Calculated properties

According to HISS, a S-for-O substitution (next to 3 Ge) in ordered Ge0.5Si0.5O2 (space group Pmmm) (1 of 32 replaced) has a theoretical widest gap near the Fermi level of 5.145 eV and a theoretical gap between filled and empty levels of 5.145 eV.

At the EAM (force field) level, Fe5NiAl6 (space group Cmmm) (remark: without LO-TO splitting) shows a top optical phonon of 319 cm-1.

According to r2SCAN, Mg2ZnO3(010) surface (space group Cmmm) (slab thickness = 12.7 Å) has an electron affinity of 2.36 eV.

According to r2SCAN+rVV10, an isolated sheet of ordered WSe0.5Te1.5 (space group Pmc21) (number of layers: 1) (remark: doubtful) has an ionization energy of 4.81 eV.

According to BLYP, L12 CrCo3 (space group Pm-3m) has a density of states within about 0.4 eV of the Fermi level of 1.723 states/eV per atom and a largest spin moment on one atom of 0.000 μB.

According to r2SCAN+rVV10, BaCuAgO2 (space group C2/c) (remark: doubtful: it includes the strain energy of another functional's geometry) has an energy of formation of -1.46 eV/atom.

At the r2SCAN+D3(BJ) level, a Ga-for-Sn substitution in TiSnSe4 (space group P-3m1) (1 of 8 replaced) shows a theoretical gap between filled and empty levels of 0.000 eV.

According to rev-vdW-DF2, a thin film exposing the (100) face of Ta4Co5 (~12 Å slab cut parallel to {110} of the cubic parent structure, with Ru occupying the outermost Co sites) has a work function of 4.38 eV.

At the rMS-RPBEl level, Ti3Mo2Zn(101) surface (space group P4/mmm) (slab thickness = 12.0 Å) (remark: doubtful: the average over energy may be far from the value at the Fermi level itself, and can even change the other way) shows a density of states within about 0.2 eV of the Fermi level of 1.059 states/eV per atom.

At the HSE06 level, a Sb-for-Sn substitution (12-fold site) in Mn3Sn2Se2 (space group R-3m) (1 of 8 replaced) shows a net spin moment of the cell of 39.35 μB and a largest spin moment on one atom of 3.487 μB.

At the GAM level, the (001) surface of MgIn4Ga4 (space group I4/mmm) (7.1 Å film) shows a work function of 3.73 eV.

According to HSE06, a neutral In vacancy (site 2 of 2) in InAl2Sb3 (space group Pm) (calculated in a cell of 24 atoms) has a theoretical widest gap near the Fermi level of 1.005 eV and a theoretical gap between filled and empty levels of 0.000 eV.

At the r2SCAN level, a Zr-for-Ir substitution in IrGe4 (space group P3121) (1 of 6 replaced) shows a density of states within about 0.4 eV of the Fermi level of 0.296 states/eV per atom.

According to TASK, an isolated sheet of SbSeCl (space group R-3m) (thickness of 3 layers) (remark: doubtful) has an ionization energy of 6.49 eV.

According to LDA, a sheet of Sn2PtSe6 (space group R-3) (1 layer) has an electron affinity of 4.84 eV.

According to vdW-DF2, SrAu2SnS4(100) surface (space group I222) (slab thickness = 16.2 Å) (remark: doubtful: it includes the strain energy of another functional's geometry) has a surface energy of 0.46 J/m2.